an N vacancy near the interface of Si3N4 on the polar faces of Al0.25Ga0.75N, 0.8 Å into the Al0.25Ga0.75N from interface 2, the N face, (000-1), of Al0.25Ga0.75N against Si3N4, at a site bonded to 3 Ga + 1 Si; HISS (remark: one site in one model; shallow levels aren't counted); stable charge with the Fermi level at the VBM of Al0.25Ga0.75N 3 e; stable charge with the Fermi level at the CBM of Al0.25Ga0.75N -1 e